Simulation summary

Task: estimate the r2SCAN+rVV10 result for an isolated W adatom on Cu(100) whose top layer contains Ga at a fraction of 1/4 (remark: the adatom is metastable, as it's lower once it enters or rearranges the surface; functionals disagree on its spin; the added element's arrangement is assumed).
Answer: energy change on exchange with a surface atom -1.578 eV

Q: What does ωB97M-V//r2SCAN+rVV10 give for the etch step *HfF4 + *O + HF(g) + HF(g) → *HfF4-F + *O-H + HF(g) (HF splitting its H-F bond over HfF4 and O, with a second HF as the proton's relay) on fluorine-terminated m-HfO2(-111) with a F surface density of 18.3 nm⁻² (initial first coordination shell of one Hf: O at 1.96, 1.98, 2.22 Å and F at 2.01, 2.05, 2.14, 2.34 Å, in-plane cell area 1.31 nm²) (remark: not checked against measurements; the surface is metastable, as it has a lower form)?
A: The activation barrier (from the adsorbed state) is 1.41 eV and the transition-state energy (relative to the separated reactants) is 0.17 eV.

Task: estimate the r2SCAN+rVV10 result for the band of the Si-O stretch of O bonded to Mo and Si (mixed with the Mo-O stretch of O bonded to Mo and Si; one mode per cell) at the reacting site before the step O-MoOCl3* + H2S → O-MoOCl2(SH)* + HCl (earlier: MoOCl4 binds at O-H and loses Cl as HCl) on α-cristobalite SiO2(101) surface with 4.9 single silanol groups per nm² (cell area 1.6 nm²) (remark: such values missed their lab check in r2SCAN+rVV10).
Answer: harmonic wavenumber 966 cm-1 and harmonic wavenumber with D in place of H 964 cm-1

Task: estimate the HSE06 on r2SCAN geometries result for an O atom (bonded to 3 In and 1 Ga; to 2 In and 1 Ga without the defect; 2.12 Å from the defect) at an O vacancy (charge +2; the missing O was bonded to 4 In; nearest metals In at 2.1 Å, In at 2.2 Å, In at 2.2 Å, In at 2.2 Å and Ga at 3.4 Å) in a-InGaO (In:Ga = 1:1) (remark: such values missed their lab check; a learned potential made the glass).
Answer: quadrupole coupling C_Q of ¹⁷O 3.44 MHz

Task: estimate the harmonic transition-state theory on RPBE//rev-vdW-DF2 result for the reaction AlCpI2* → AlI2* + (Cp)* on Al/Rh-terminated RhAl(110) (remark: a pose with a barely broken bond is lower; the barrier may be far too high, as the path may not begin at the reactant's lowest pose; only an estimate, as no saddle converged).
Answer: log10 of the backward rate constant in s⁻¹ (300 °C, per site at unit coverages) 5.4

Task: estimate the r2SCAN meta-GGA result for NbN (niobium nitride) (space group Fm-3m, cubic) (uniaxial strain ε_zz, z ⊥ (110), ε_xx = ε_yy = ε_xy = 0) (remark: in r2SCAN the structure is unstable, or nearly so, even before it's strained).
Answer: distance between the Nb-N neighbours that the load stretches most (at 33% tensile strain) 2.595 Å, distance between the Nb-N neighbours that the load stretches most (at 36% tensile strain) 2.633 Å, distance between the Nb-N neighbours that the load stretches most (at 39% tensile strain) 2.671 Å, distance between the Nb-N neighbours that the load stretches most (at 42% tensile strain) 2.709 Å, distance between the Nb-N neighbours that the load stretches most (at 45% tensile strain) 2.747 Å and distance between the Nb-N neighbours that the load stretches most (at 48% tensile strain) 2.786 Å

Task: estimate the PBEsol on rescaled r2SCAN geometries result for a S interstitial in Ti2N (dititanium nitride) (space group P42/mnm, tetragonal) (S_N plus the kicked-out N atom, p_H2S = p_H2 = 1 bar, competing compounds not considered) (remark: not checked against measurements; the lowest interstitial has a host atom off its site, which may take a high barrier to reach; in the undisturbed crystal it would dissolve less, bind to vacancies more strongly and perhaps move faster).
Answer: log10 of the solubility in S atoms per host atom (400 °C) -2.1 and log10 of the solubility in S atoms per host atom (800 °C) -2.1

Q: What does LAK on r2SCAN geometries give for ZnO (P63mc) with Pb on 1.39% of the Zn sites (5.9×10²⁰ cm⁻³) (periodic array of neutral dopants, at the undoped r2SCAN lattice, no spin-orbit coupling) (remark: not checked against measurements)?
A: The calculated mean energy of the impurity band in the gap (above the valence band edge) is 0.56 eV, the calculated bottom of the impurity band in the gap (above the valence band edge) is 0.42 eV, the calculated top of the impurity band in the gap (above the valence band edge) is 0.59 eV, the filling of the impurity band in the gap is 100 %, the share on Pb of the impurity band in the gap is 22 % and the share on Pb's neighbors of the impurity band in the gap is 56 %.

Task: estimate the HSE06 on r2SCAN geometries result for an O atom (bonded to 2 In and 2 Zn at 2.03 to 2.22 Å) in amorphous In-Zn oxide (In:Zn = 2:1) (defect-free, quenched sample 8) (remark: such values missed their lab check; a learned potential made the glass).
Answer: quadrupole coupling C_Q of ¹⁷O -2.14 MHz

Q: What does RPBE//r2SCAN+rVV10 give for the etch reaction NiF2(s) + H(Me2amd)(g) → NiF(Me2amd)(g) + HF(g) (Me2amd = N,N'-dimethylacetamidinate) of bulk NiF2 (space group P42/mnm) (remark: only r2SCAN+rVV10 has a lab check's verdict)?
A: The overall reaction energy per atom removed is 1.27 eV.

Q: What does r2SCAN on r2SCAN+rVV10 geometries give for an N atom (bonded to 2 C and Hf; one of 4 alike) of intact adsorbed Hf(NEtMe)4 on (OH + H)/Si(100)-(2×1) (one pair per dimer, all OH on one side of the row) (adsorbed at an areal density of 0.42/nm²) (remark: the surface is metastable, as it has a lower form; at best metastable, as a reacted form is lower)?
A: The Bader charge of N (ground state) is -1.27 e, the Bader charge of N (with the core hole, counting its charge) is -1.20 e, the adsorbate's gain of Bader electrons with the core hole (which overstates the charge transfer) is 0.11 and the range of the initial-state N 1s shifts over the like atoms (highest less lowest) is 0.42 eV.

Q: What does rev-vdW-DF2 on r2SCAN+rVV10 geometries give for one Ar atom in La2Si2O7 in non-crystalline form (at one cell's bottleneck, in a ring of 3 La, 2 Si and 5 O atoms, centred 1.73 Å from the nearest atom of the undisturbed glass, closest contact Ar to La 2.68 Å) (remark: not checked against measurements; a learned potential made the glass; bonds of the glass change; one of the path's saddles is unconfirmed, so the barrier may be too low)?
A: The barrier to permeation (highest point of the easiest path through the glass, relative to the free gas) is 2.69 eV and the barrier to diffusion (highest point of the easiest path through the glass, relative to the lowest site) is 1.89 eV.

Q: What does DD-PBE0 on HSE06 geometries give for a C-on-Si substitution next to a Ti-on-Si substitution in β-silicon nitride (charge -1, spin 1/2, about Cs symmetry, nucleus: N with 1 C at 1.34 Å, 1 Si at 1.71 Å and 1 Ti at 1.99 Å, 1.99 Å from the atom with the most spin)?
A: The isotropic ¹⁴N hyperfine coupling a is -2.53 MHz, the axial ¹⁴N hyperfine coupling b (A∥ = a + 2b) is -0.53 MHz and the net spin on the atom (in its Voronoi cell) is 0.019 electrons.

Q: What does r2SCAN ΔSCF on HSE06 geometries give for an O atom (bonded to 3 Hf at 2.06 to 2.11 Å; 3.9 Å from the defect's centre; 2.1 Å into the amorphous HfO2 from the interface) at interstitial H (charge +1; 5.8 Å into the amorphous HfO2 from the interface) in a stack of amorphous HfO2 film on amorphous SiO2 (remark: atoms' shifts narrowly missed their lab check; one small model of the interface)?
A: The core-level O 1s binding-energy shift (relative to the same atom without the defect) is 0.00 eV.

Q: What does PBEsol on HSE06 geometries give for a Ge-on-Al substitution next to a Si-on-Al substitution in α-alumina (charge -1, spin 1/2, about C3 symmetry, nucleus: Si with 6 O at 1.77 to 1.87 Å, part of the defect, 3.29 Å from the atom with the most spin) (remark: this charge is never the stable one)?
A: The net spin on the atom (in its Voronoi cell) is 0.000 electrons.

Task: estimate the r2SCAN on HSE06 geometries result for a N-on-O substitution next to a Sr-on-Zr substitution in monoclinic zirconia (space group P21/c, monoclinic) (charge +2, spin 1/2, on the O site with 3 Zr at a mean 2.09 Å, about C1 symmetry, nucleus: Zr with 7 O at 2.01 to 2.35 Å, 3.15 Å from the atom with the most spin) (remark: the isotropic part lacks core polarization; in a test radical the isotropic part was over 25% off the all-electron value).
Answer: axial ⁹¹Zr hyperfine coupling b (A∥ = a + 2b) -2.30 MHz

Q: What does r2SCAN+rVV10 give for a (0001) slab in vacuum with 7 cation layers cleaved from bulk wurtzite AlN (space group P6_3mc) (2×2 lateral cell, 3 adsorbed OH⁻ on the positive polar face and 3 H⁺ on the negative one, 1 In on Al sites per 33 Å² in the central layers of the film) (remark: not checked against measurements; sensitive to the arrangement of H; its sign can depend on which middle layer the dopants took)?
A: The change on doping in the vacuum-level step (polarization's positive face minus polarization's negative face) is -0.24 eV.

Task: estimate the spin-polarized r2SCAN+rVV10 on geometries relaxed without spin result for a shorted capacitor of polar (Pca21) Hf0.5Zr0.5O2 (001) on Ti-ended TiN(111) and under Ir(111) (8 cation planes thick, ordered alloy, rock-salt TiN and fcc Ir strained to fit the film, abrupt single-domain model, polarization counted from cubic fluorite) (remark: not checked against measurements; the top electrode is strained by up to 6.9%).
Answer: energy difference between the polarities (polarized up minus down) -2.05 J/m²

Q: What does r2SCAN meta-GGA give for an extra Sr atom in amorphous phosphosilicate with eight Si per P (E_F = E_g/2 above the VBM) (remark: not checked against measurements; the glass is a bond-switching model)?
A: The most stable charge state is 2 e.

Task: estimate the RPBE on rescaled rev-vdW-DF2 geometries result for hydrogen outdiffusion at the palladium (111) surface (weakest-bound of 9 H adatoms per supercell (15.1 atoms/nm²), from its preferred site 2.15 to 4.3 Å below the surface to its preferred subsurface site in the top 2.15 Å, others still adsorbed) (remark: not checked against measurements).
Answer: overall barrier (without zero-point energy) 0.12 eV

Q: What does ωB97M-V//ωB97X-D3(BJ) give for the gas-phase dissociation CoFCl(tmeda)⁺ → CoF(tmeda)⁺ + Cl (tmeda: tetramethylethylenediamine) (remark: not checked against measurements)?
A: The dissociation energy at 0 K is 2.14 eV.

Q: What does HSE06//r2SCAN+rVV10 give for the reaction H2O(g) → O(surface) + H2(g) on Ge(100)-(2×1) with each dimer capped by two Cl, one per atom, plus 18.8 adsorbed O per nm² (1.28 nm² surface cell) (remark: r2SCAN+rVV10 missed its lab check on metals; a rebuilt layer, which a real surface needn't reach)?
A: The mean reaction energy (from zero up to this coverage) is 0.24 eV.

Task: estimate the HSE06 (relaxed in HSE06) result for substitutional F at the O site in low-density amorphous InGaZnO4 (ρ = 5.24 g/cm³) (on a threefold-coordinated O site with Ga (1.81, 1.86 Å) and Zn (2.00 Å) neighbors in the pristine host) (remark: a learned potential made the glass; not checked against measurements; one site in one model).
Answer: Fermi level, counted upwards from the conduction band minimum, at which the ion takes two electrons and parts into a neutral O vacancy and a distant ion (charge +1) 0.37 eV

Task: estimate the rev-vdW-DF2 result for HCOOH* → HCOO* + H* on Rh(211) precovered with 1.7 hfac nm⁻² (1.78 nm² cell, hfac: hexafluoroacetylacetonate) (remark: this method missed its lab check on clean surfaces' barriers; the layer has a lower arrangement that the search missed; the search may have missed a lower arrangement of the layer; any barrier to entering the layer is left out).
Answer: energy of the transition state relative to the gas-phase reactant -0.58 eV